Computed values

At the SevenNet-0 (machine-learned potential) level, monoclinic SnGeSi<sub>6</sub>O<sub>16</sub> (#5) shows a shear modulus (Hill average) of 28.40 GPa, a Young's modulus (Hill average) of 51.44 GPa, a highest zone-centre vibration of the computed cell of 1165 cm⁻¹ and an energy of mixing from GeSi3O8 and SnSi3O8 in the C2 structure of 0.530 meV/atom.
According to AM05, the (10-10) surface of Mg2Sc (P63/mmc) (8.3 Å film) has a density of states within about 0.2 eV of the Fermi level of 1.332 states/eV per atom.
According to PBE+D3(BJ), a 2D sheet of 2H-GaS (4 layers) has a mean distance to the nearest neighbour of 2.356 Å, a height between the outermost atoms of 27.94 Å and a mean spacing of the layers of 7.759 Å.
According to PBE, a neutral Ru-on-Pt antisite in Ru2Pt (R32) (24-atom cell, Pt-rich) (remark: doubtful: it includes the strain energy of another functional's geometry) has a formation energy of -0.48 eV.
According to SCAN, a 2D sheet of tetragonal Ge<sub>2</sub>CO<sub>2</sub> (#119) (3 layers) has a calculated smallest direct gap of 1.994 eV.
According to LAK, monoclinic In<sub>4</sub>N<sub>3</sub>As (#8) has a density of states within about 0.4 eV of the Fermi level of 0.073 states/eV per atom.
At the HSE06+D3(BJ) level, Cd8S4Se3Te (Pm) shows a calculated band gap of 1.05 eV.
According to PBE, HfZrGeSiO8 (I-4) has a formation energy of -2.78 eV/atom.
According to PBE, a (111) slab of vacancy-ordered double perovskite Cs<sub>2</sub>TeCl<sub>6</sub> (#225) (6.0 Å film) has an ionization energy of 6.26 eV.
At the PBE level, P incorporated on the Se sublattice (P<sub>Se</sub>) (next to 3 Bi and 3 Sb) in a sheet of GeBiSbSe<sub>4</sub> (1 in 16) (remark: doubtful) shows a work function of 5.44 eV.
At the PBE level, monoclinic TiMoAl<sub>6</sub> (#12) shows a density of states within about 0.4 eV of the Fermi level of 0.300 states/eV per atom.
According to PW91, W incorporated on the Zr sublattice (W<sub>Zr</sub>) (next to 10 Si and 4 Zr) in orthorhombic HfZr<sub>3</sub>Si<sub>8</sub> (#21) (16.7% W) has a density of states within about 0.4 eV of the Fermi level of 0.297 states/eV per atom.
At the MS2 level, Al incorporated on the Ge sublattice (Al<sub>Ge</sub>) in trigonal Ge<sub>2</sub>Ti<sub>2</sub>Te<sub>5</sub> (#164) (25% Al) (remark: doubtful) shows a density of states within about 0.4 eV of the Fermi level of 0.665 states/eV per atom.
At the PBEsol level, monoclinic RuNiGe<sub>2</sub> (#4) shows a shortest distance between two atoms of 2.409 Å.
At the PBE+D3 level, a neutral Cs vacancy in CsKH2F4 (I422) (under -1.5% of biaxial strain in the (001) plane, 32-atom cell) shows a net spin moment of the cell of 1 μB and a largest spin moment on one atom of 0.089 μB.
According to PW91, a (010) slab of monoclinic Sb<sub>4</sub>S<sub>3</sub>Te<sub>3</sub> (#12) (8.2 Å film) has an electron affinity of 3.67 eV.